* HfCuCsS3 (space group Cmcm): r²SCAN+rVV10 E_form -1.51 eV per atom
* AlLi5Cs6As2Te2Se2 (space group Pma2): r²SCAN+rVV10 E_form -1.15 eV per atom
* WNbB (space group Fmmm): r2SCAN meta-GGA E_form -0.42 eV per atom
* Pr2SeS2 (space group Pnma): HSE06+D3 E_form -2.37 eV per atom
* HfPd5Mg6Br36 (space group P321): r2SCAN meta-GGA E_form -0.98 eV per atom
* VAsO4 (space group Cmcm): HSE06 hybrid DFT E_form -1.92 eV per atom
* GaVO4 (space group P3121): r²SCAN+U E_form -2.24 eV per atom
* PbTa2N2Cl6 (space group C2/m): r²SCAN+rVV10 E_form -1.48 eV per atom
* Ca2As (space group I4/mmm): r²SCAN+rVV10 E_form -1.13 eV per atom
* Zn2Ni3Lu6 (space group I4/mmm): r2SCAN meta-GGA E_form -0.36 eV per atom
* CuAg2PSe4 (space group I-4): r2SCAN meta-GGA E_form -0.17 eV per atom
* TiPbBa2O6 (space group Fm-3m): r²SCAN+rVV10 E_form -2.74 eV per atom
* Al2Zn12LiCs (space group P-3m1): r²SCAN+rVV10 E_form -0.03 eV per atom
* sinhalite (AlMgBO4): r2SCAN meta-GGA E_form -3.03 eV per atom
* MoK3O5 (space group P4/nmm): r²SCAN+U E_form -1.91 eV per atom
* Ni47Mn16B (space group I4/mmm): r2SCAN meta-GGA E_form -0.19 eV per atom
* half-Heusler PbNiHf: r2SCAN meta-GGA E_form -0.40 eV per atom
* GaAsSe (space group Pbam): r2SCAN meta-GGA E_form -0.50 eV per atom
* Na2PdPtIn (space group Cc): r²SCAN+rVV10 E_form -0.27 eV per atom
* Co20Mn3B6 (space group Fm-3m): r2SCAN meta-GGA E_form -0.13 eV per atom
* Mo2OsSr2TlO12 (space group C2/c): r2SCAN meta-GGA E_form -2.17 eV per atom
* IrRu6WTi4Sc4 (space group Fm-3m): GGA-PBEsol E_form -0.54 eV per atom
* AlAuTe2 (space group I-42d): HSE06 hybrid DFT E_form -0.41 eV per atom
* V3Cu4 (space group I4/mmm): r2SCAN meta-GGA E_form 0.03 eV per atom
* Cd3Cs2Te4 (space group Ibam): HSEsol E_form -0.83 eV per atom
* Mo2Ti3Pt2N4 (space group P-3m1): r2SCAN meta-GGA E_form -1.14 eV per atom
* Mg2NbN3 (space group P21/c): r2SCAN meta-GGA E_form -1.23 eV per atom
* Zr16BaC12O8 (space group R-3m): r2SCAN meta-GGA E_form -1.85 eV per atom
* BeIr2Si (space group Fm-3m): BEEF-vdW E_form -0.63 eV per atom
* Dy15AsO24 (space group P1): r2SCAN meta-GGA E_form -3.71 eV per atom
* NbCF (space group P4/mmm): r2SCAN meta-GGA E_form -1.34 eV per atom
* Ti7Mg3LiSiO16 (space group P1): r²SCAN+U E_form -3.07 eV per atom